Computed values

Pb2SnTiO6 in No. 25 was studied in MACE-MPA-0 (machine-learned potential), where its isotropic shear modulus μ (Hill approximation) equals 33.32 GPa, its Young's modulus E in the Hill approximation equals 86.76 GPa, its Poisson's ratio (Voigt–Reuss–Hill average) equals 0.302, its aggregate compressional wave velocity VP equals 3.933 km/s, its polycrystalline transverse sound velocity equals 2.095 km/s and its elastic-constant Debye temperature TD equals 283.8 K.
Within PET-OMat-S (machine-learned potential), Re2Al in No. 139 is found to have an E_form of -0.3 eV/atom.
Within DFT-PBEsol, InSbS4 in No. 65 (under 6 GPa) is found to have a unit cell dimension a of 8.102 Å, a cell parameter along the b axis of 8.400 Å, a lattice constant c of 3.812 Å, a crystallographic density Dx of 4.669 g/cm3, a nearest-neighbor distance averaged over all atoms of 2.476 Å and a shortest S nearest-neighbour distance of 2.454 Å.
Within DFT-PBE, BaSrIrO4 in No. 107 (-4.5% [100] uniaxial strain, lateral dimensions fixed) (remark: doubtful) is found to have a strain energy per atom of 17.56 meV/atom.